DFT results

* SiO<sub>2</sub>/Si(001) interface, Si atom (bonded to 3 Si at 2.35 to 2.45 Å; 0.0 Å from the defect's centre; 0.5 Å into the Si from the interface) at a Si dangling bond (backed by three Si) (charge -1; 0.5 Å into the Si from the interface) in a stack: r2SCAN ΔSCF on HSE06 geometries (remark: atoms' shifts narrowly missed their lab check; one small model of the interface; the frozen core made Si's shifts 12% too large in test molecules) E<sub>B</sub>(Si 2p, with defect) − E<sub>B</sub>(Si 2p, same atom without defect) -1.50 eV
* SiO2 on the polar faces of GaN, Si atom (bonded to 3 O at 1.63 to 1.65 Å and 1 Si at 2.36 Å; 1.5 Å from the defect's centre; 4.3 Å into the amorphous SiO2 from the interface at the N face (000-1) of GaN) at an O vacancy (charge 0; 4.1 Å into the amorphous SiO2 from the interface at the N face (000-1) of GaN) in a stack: PBEsol ΔSCF on HSE06 geometries (remark: atoms' shifts narrowly missed their lab check; one small model of the interface; the frozen core made Si's shifts 12% too large in test molecules) E<sub>B</sub> − ⟨E<sub>B</sub>⟩ for Si 2p (average taken inside the amorphous SiO<sub>2</sub> without the defect) -0.78 eV, initial-state component of the Si 2p binding-energy shift, referenced to the average peak position inside the pristine a-SiO<sub>2</sub> -0.28 eV, Si 2p final-state shift, referenced to the mean peak position in the interior of the pristine amorphous SiO<sub>2</sub> -0.50 eV
* amorphous Al<sub>2</sub>O<sub>3</sub>/amorphous SiO<sub>2</sub> heterostructure, Si atom (bonded to 3 O at 1.62 to 1.63 Å and 1 Si at 2.44 Å; 1.2 Å from the defect's centre; 5.6 Å into the amorphous SiO2 from the interface) at an O vacancy (charge 0; 4.8 Å into the amorphous SiO2 from the interface) in a stack: HSE06 ΔSCF (remark: atoms' shifts narrowly missed their lab check; one small model of the interface; the frozen core made Si's shifts 12% too large in test molecules) E<sub>B</sub>(Si 2p, with defect) − E<sub>B</sub>(Si 2p, same atom without defect) -0.55 eV
* HfO2/SiO2 on Si0.75Ge0.25(001) strained to Si, Si atom (bonded to 1 H at 1.49 Å, 2 Si at 2.35 to 2.36 Å and 1 Ge at 2.40 Å; bonded to the added H; 1.5 Å into the Si0.75Ge0.25 from the Si0.75Ge0.25/SiO2 interface at the channel's upper face) at a Si vacancy with added H (charge 0; spin moment 1 μB; 2.7 Å into the Si0.75Ge0.25 from the Si0.75Ge0.25/SiO2 interface at the channel's upper face) in a stack: r2SCAN ΔSCF on HSE06 geometries (remark: atoms' shifts narrowly missed their lab check; one small model of the interface; the alloy is an ordered stand-in; the mean of any spin-split line; the frozen core made Si's shifts 12% too large in test molecules) Si 2p core-level shift relative to the mean binding energy inside defect-free Si<sub>0.75</sub>Ge<sub>0.25</sub> -0.12 eV